DFT results

Bi₃Fe₃S₈ (space group R-3m)
functional: PBE
magnetic moment: 0.92 μB per atom

Na₃Ag₂NiO₄ (space group Pmn2₁)
functional: r2SCAN
magnetic moment: 0.00 μB per atom

cobalt ferrite (space group Fd-3m), (001) in-plane biaxial strain of +1%
functional: PBE
magnetic moment: 0.71 μB per atom
experiment: unstrained CoFe2O4 (inverse spinel, Fd-3m): saturation moment per atom 0.529 μB (extrapolated to 0 K)

MnZn3 (space group P63/mmc)
functional: revTPSS
magnetic moment: 0.82 μB per atom

YNi₄GeSi (space group Pnma)
functional: PBE
magnetic moment: 0.00 μB per atom

InFePBr (space group P4mm), on the lattice of InScPBr
functional: rev-vdW-DF2
magnetic moment: 0.83 μB per atom

Hf₃VCN₃ (space group Amm2), AFM stacking of FM (100) layers
functional: optB88-vdW
magnetic moment: 0.00 μB per atom

AgCu₂VO₄ (space group C2/c)
functional: r2SCAN
magnetic moment: 0.00 μB per atom